Computed values

## pyrrole adsorbed on Si(100)-(2×1), with one H on each dimer atom, coverage 0.85 per nm², intact
HSE06-D3//r2SCAN+rVV10 results
remark: not checked against measurements
E_ad (negative values indicate attraction to the surface): -0.35 eV

## PF3 on the Al/Ir-terminated (110) surface of IrAl
rev-vdW-DF2 results
remark: this method missed its lab check
adsorption energy, with more negative values meaning stronger binding: -1.98 eV
energy of formation from HF(g), PH3(g) and H2(g): -3.38 eV

## NO2 adsorbed on α-cristobalite SiO2(101) with 4.9 single silanols per nm², coverage 0.61 per nm², intact
HSE06-D3//r2SCAN+rVV10 results
remark: the same calculation in r2SCAN+rVV10 missed its lab check
E_ad (negative values indicate attraction to the surface): -0.24 eV

## N2O adsorbed on Ru(0001) precovered with 1.3 dmpd per nm², 1.59 nm² cell, dmpd: 2,4-dimethylpentadienyl
optB88-vdW//rev-vdW-DF2 results
remark: the same calculation in rev-vdW-DF2 missed its lab check on clean surfaces
adsorption energy, with more negative values meaning stronger binding: -1.53 eV

## Ti(OiPr)4 adsorbed on hydroxylated anatase TiO2(001), with 4.7 terminal OH per nm², undissociated, 0.39 molecules/nm²
HSE06-D3//r2SCAN+rVV10 results
remark: not checked against measurements; the real surface's reconstruction is left out
E_ad (negative values indicate attraction to the surface): -1.88 eV

## RuCp2 adsorbed on fluorinated α-Al2O3(0001), with 15.3 bridging F per nm², undissociated, 0.73 molecules/nm²
HSE06-D3//r2SCAN+rVV10 results
remark: not checked against measurements
E_ad (negative values indicate attraction to the surface): -0.54 eV

## BF3 on chlorinated monoclinic HfO2(-111) with 2.3 terminal and 6.9 bridging Cl per nm², undissociated, 0.76 molecules/nm²
ωB97M-V//r2SCAN+rVV10 results
remark: not checked against measurements
E_ad (negative values indicate attraction to the surface): -0.32 eV

## Ru(EtCp)2 adsorbed on bare Si0.5Ge0.5(100), with buckled dimers (p(2×2)), undissociated, 0.82 molecules/nm²
HSE06-D3//r2SCAN+rVV10 results
remark: the same calculation in r2SCAN+rVV10 missed its lab check; partly dissociated, with a bond stretched by over 18%; one random arrangement of the alloy
E_ad (negative values indicate attraction to the surface): -1.35 eV